DFT results

## tetragonal intermetallic Hf$_{5}$Pt$_{3}$ (P$\bar{4}$m2), +1% uniaxial strain parallel to [001]
DFT-LDA results
average DOS within approximately ±0.2 eV of the Fermi level: 0.693 states/eV per atom
strain energy: 1.801 meV per atom
uniaxial stress (+ tensile, − compressive): 3.130 GPa

## rhombohedral BeZn$_{3}$Se$_{4}$ (beryllium zinc selenide) (R3m)
HSE results
theoretical VBM–CBM gap: 2.8 eV

## rhombohedral In$_{7}$As$_{2}$Sb$_{5}$ (R3m)
r²SCAN results
remark: without LO-TO splitting
maximum zone-center phonon frequency (no LO-TO splitting): 210 cm-1

## monoclinic Sr$_{2}$Sc$_{3}$InO$_{8}$ (strontium scandium indium oxide) (Cm)
vdW-DF3-opt1 results
volume: 13 Å³/atom

## rhombohedral CdHg$_{3}$ZnS$_{5}$ (cadmium mercury zinc sulfide) (R3m), under 0.5 GPa
r2SCAN+D3(BJ) results
theoretical VBM–CBM gap: 0.4 eV

## orthorhombic AlB$_{2}$N$_{3}$ (Imm2)
HSE06+BSE results
refractive index n at 589 nm with electron-hole interaction: 2.182

## trigonal TaTi$_{2}$N$_{3}$ (tantalum titanium nitride) (P31m)
HSE results
average DOS within approximately ±0.4 eV of the Fermi level: 0.499 states/eV per atom

## orthorhombic Ga$_{2}$Al$_{2}$N$_{3}$P (Cmm2)
GGA-PBEsol results
transverse acoustic velocity v$_{T}$ in polycrystalline form: 4.397 km/s
elastic Debye temperature θ$_{D}$: 620.1 K